Computed values

Task: estimate the SCAN result for Ga₂AlPAs₂ (space group P3m1, trigonal) (remark: doubtful: it includes the strain energy of another functional's geometry).
Answer: formation energy from the elements -0.49 eV per atom

Q: What does HSE06 hybrid DFT give for CeTaSbO (space group P4/nmm, tetragonal)?
A: The net magnetization is 0.19 μB per atom.

Task: estimate the PET-OMat-S (machine-learned potential) result for InGa4N5 (space group R3m).
Answer: min. optical phonon freq. at Γ (imag. as negative) 69.84 cm⁻¹

Q: What does HSE06 hybrid DFT give for In2Al3As3Sb2 (space group Imm2)?
A: The calculated smallest direct gap is 1.035 eV.

Task: estimate the PET-MAD-S 1.6+D3(BJ) (machine-learned potential) result for Cd₄HgSe₂Te₃ (space group R3m, rhombohedral).
Answer: min. optical phonon freq. at Γ (imag. as negative) 17.52 cm⁻¹, directionally averaged lattice thermal conductivity κL at room temperature 1.107 W/(m K), in-plane (⊥ c) lattice thermal conductivity at room temperature 1.233 W/(m K) and directionally averaged lattice thermal conductivity at room temperature without isotope scattering 1.113 W/(m K)

Q: What does sX-LDA give for lithium barium titanium oxide (Li₂BaTiO₄) (space group I4̄2m, tetragonal)?
A: The calculated band gap is 5.88 eV.

Q: What does PBEsol+SOC give for Ra4As3PH4 (space group R3m) (remark: doubtful: it includes the strain energy of another functional's geometry)?
A: The formation energy from the elements is -0.63 eV per atom.

Task: estimate the DFT (PBEsol) result for potassium barium tin iodide (K₂BaSnI₆) (space group R3, rhombohedral) (+0.8% uniaxial strain along [11-20]).
Answer: volume 47.2 Å^3/atom